First-principles data

crystal	space group	functional	compression modulus [GPa]
ordered In<sub>0.2</sub>Ga<sub>0.8</sub>P	#160	DFT (PBEsol)	80